Calculated properties

Fe₂MgCu₃O₈ [R3̄m, #166], (101̄1) face, outermost layer a half layer of Cu, subsurface Fe by r2SCAN → surface energy 1.55 J/m²
Rb₂Bi₂Se₃O₉F₂ [Cm, #8], Cl-on-O substitution, 4b site (0.31, 0.22, 0.04) by r²SCAN with HSE06 band edges (remark: further charges may be stable) → transition level above valence band (+1/0) 2.04 eV, transition level below conduction band (+1/0) 2.48 eV, transition level above valence band (0/-1) 2.62 eV, transition level below conduction band (0/-1) 1.90 eV
CuIr₂Sc₄ [R3̄m, #166], (101̄1) face, outermost layer Sc, subsurface Ir, Sc and Cu by r2SCAN → tensile surface stress averaged over directions 0.7 N/m
Cu3VTe3Se [R3m], (11-20) surface, ending in half a plane of Cu2Te2 over CuVTeSe, from the bulk band edges by HSE06 → electron affinity 3.55 eV
RhLaP [I4₁md, #109], (101) face, outermost layer La, subsurface Rh and, on the other side, outermost layer La, subsurface P by r2SCAN → mean surface energy 1.30 J/m², mean tensile surface stress averaged over directions 1.3 N/m
Ru₃Ta [P6̄m2, #187], dilute Si impurity by r2SCAN (remark: it replaces Ta) → heat of solution at saturation -0.49 eV, change of volume -5.5 Å³ per solute atom
orthorhombic diantimony triselenide, Zn-on-Sb substitution, multiplicity 4, Wyckoff letter c, fractional position 0.03, 0.25, 0.17 by HSE06 → transition level above valence band (+1/-1) 0.47 eV, transition level below conduction band (+1/-1) 0.98 eV
kosmochlor (CrNaSi₂O₆), (100) face, outermost layer a half layer of NaCr, subsurface O by r²SCAN+U → moment within spheres of topmost atoms (Cr) 2.26 μB